Simulation summary

Formula, Symmetry, Case, experiment, Method, Remark, Result
cubic GaMn3, Fm-3m, "substitutional Fe impurity at the Mn site (Fe_Mn) (next to 8 Mn), 1 of 24 replaced", -, GGA-PBE, not the ground state, substitution energy E_sub 0.04 eV
Pd2SiGe, Pmc21, "Al substituting for Si, 1 in 8", -, GGA-PBE, -, density of states N(E) averaged over approximately E_F ± 0.4 eV 0.262 states/eV per atom
Mg5ZnO6, C2/m, "(100) surface, 6.3 Å film", -, MACE-MPA-0 (machine-learned potential), -, γ_surf 0.78 J/m^2
wurtzite gallium mononitride, -, "(11-20) slab, film 14.3 angstroms in thickness", GaN (P63mc): electron affinity 4.1 eV (n-type), PBE0@PBE, -, electron affinity χ 3.30 eV